compound	case	theory	remark	molecular E_ads, negative for exothermic adsorption [eV]
clean (0001) facet of Ru	tricarbonyl(trimethylenemethane)ruthenium adsorbed on a full inhibitor layer of 2,2,6,6-tetramethyl-3,5-heptanedione (enol) (bound by Hthd → C11H19O2* + ½ H2; 1.9 per nm²), less one molecule per cell,, supercell area of 1.57 nm²	optB88-vdW//r2SCAN+rVV10	not checked against measurements	-1.19
silicon (100) surface, 2×1 dimer reconstruction, with one hydrogen atom on each dimer atom	butanethiol adsorbed, supercell area of 1.18 nm²	r2SCAN+rVV10	not checked against measurements	-0.36
amorphous Si3N4, surface groups: 4.3 NH2/nm² + 4.3 NH/nm²	MoCl5 adsorbed on a full inhibitor layer of 1,2-ethanedithiol (bound by ethanedithiol + NH2* → C2H5S2* + NH3; 3.4 per nm²), less one molecule per cell,, supercell area of 1.16 nm²	HSE06-D3(BJ)//r2SCAN+rVV10	not checked against measurements; one patch of a glass that a learned potential made; the reference layer relaxed to a lower form; the slab has a lower form	-1.43
methylated amorphous SiO2 (a model of SiOCH), with 2.8 Si-CH3 and 1.4 OH per nm², carrying the product of O-H* + MoCl5 → O-MoCl4* + HCl	H2 adsorbed, 1.45 nm² cell	r2SCAN+rVV10	not checked against measurements; one patch of a glass that a learned potential made; the reference surface relaxed to a lower form; the slab may have a lower form	-0.03
bare W(110)	HfCl4 adsorbed on a full inhibitor layer of diethyl disulfide (bound by Et2S2 → 2 C2H5S*; 2.7 per nm²), less one molecule per cell,, 1.48 nm² cell	r2SCAN+rVV10	not checked against measurements; it binds more strongly between the inhibitors	-0.61
amorphous Al2O3 with 7.2×10¹⁴ OH/cm²	bis(ethylcyclopentadienyl)ruthenium adsorbed on a full inhibitor layer of bis(dimethylamino)dimethylsilane (bound by SiMe2(NMe2)2 + H* → SiC4H12N* + C2H7N; 1.8 per nm²), supercell area of 1.11 nm²	rev-vdW-DF2//r2SCAN+rVV10	not checked against measurements; one patch of a glass that a learned potential made; the slab has a lower form	-0.66
TiN(111), with a full layer of O in the places of the next N, and H on one O in three	MoCl5 adsorbed on a full inhibitor layer of trimethoxy(propyl)silane (bound by Si(nPr)(OMe)3 + H* → SiC5H13O2* + CH4O; 1.8 per nm²), 1.62 nm² cell	rev-vdW-DF2//r2SCAN+rVV10	not checked against measurements; the adsorbed precursor is ionized, so this holds only at about one per cell	-1.50
clean (111) facet of Cu	phenol adsorbed, supercell area of 0.88 nm²	RPBE//r2SCAN+rVV10	not checked against measurements	0.65
amorphous HfO2 with 6.7×10¹⁴ OH/cm²	tetrakis(dimethylamido)hafnium adsorbed on a full inhibitor layer of methanesulfonic acid (bound by MeSO3H + OH* → CH3SO3* + H2O; 4.2 per nm²), less one molecule per cell,, supercell area of 1.19 nm²	optB88-vdW//r2SCAN+rVV10	not checked against measurements; one patch of a glass that a learned potential made; the reference layer relaxed to a lower form	-1.11
amorphous TiO2 with 4.1×10¹⁴ OH/cm²	MoOF4 adsorbed, supercell area of 1.46 nm²	r2SCAN+rVV10	not checked against measurements; one patch of a glass that a learned potential made	-1.49
clean (110) facet of Mo	bis(tert-butylimido)bis(dimethylamido)molybdenum adsorbed on a full inhibitor layer of butylphosphonic acid (bound by BuPO3H2 → PC4H10O3* + ½ H2; 5.9 per nm²), less one molecule per cell,, supercell area of 1.54 nm²	optB88-vdW//r2SCAN+rVV10	not checked against measurements; the reference layer relaxed to a lower form	-0.92